Calculated properties

## Mg8Cu2Au (C2/m)
r²SCAN results
remark: metallic, and in good metals electrons carry most of the heat
bulk over shear modulus: 2.05
longitudinal sound speed: 4.65 km/s
transverse sound speed: 2.53 km/s
mean sound speed: 2.82 km/s
Debye temperature: 316 K
minimum lattice thermal conductivity: 0.76 W/(m K)

## Li₂CrVO₄ (P2/m)
HSE06 results
computed least direct gap: 3.05 eV

## MgTe (P63/m)
r2SCAN + spin-orbit coupling results
valence spin splitting: 0.00 meV
valence spin splitting coefficient α: 0.00 eV Å
conduction spin splitting: 0.00 meV
conduction spin splitting coefficient α: 0.00 eV Å

## Fe₃Cr₂V(PO₄)₆ (P1)
r2SCAN+U results
electron density of states mass: 8.5 m_e
effective density of conduction states at 300 K: 6.3e+20 per cm³
distance to the next conduction band of its spin: 0.00 eV
distance to the conduction bottom of the other spin: 0.01 eV
hole density of states mass: 16 m_e
effective density of valence states at 300 K: 1.6e+21 per cm³

## CoPd₄Pt₃ (C2/m)
r²SCAN results
sizes of spin moments (with spin-orbit coupling, Co): 2.30 μB
sizes of spin moments (with spin-orbit coupling, Pd): 0.33 μB
net spin moment (with spin-orbit coupling): 4.11 μB per formula unit

## Pd₂AuGa (P4/mmm)
r²SCAN results
elastic constant (C11): 227 GPa
elastic constant (C12): 124 GPa
elastic constant (C13): 144 GPa
elastic constant (C33): 228 GPa
elastic constant (C44): 79.7 GPa
elastic constant (C66): 63.1 GPa

## YMg₂Au₄Al (R-3m)
r²SCAN results
elastic constant (C11): 167 GPa
elastic constant (C12): 67.7 GPa
elastic constant (C13): 77.2 GPa
elastic constant (C33): 99.6 GPa
elastic constant (C44): 35.9 GPa
elastic constant (C14): -12.0 GPa

## Ni₄CoFeS₈ (F-43m)
r²SCAN results
plasma frequency: 2.29 eV
rms Fermi velocity: 2.31 ×10⁵ m/s
resistivity times mean free path: 23.4 ×10⁻¹⁶ Ω m²
spin polarisation of current: -40 %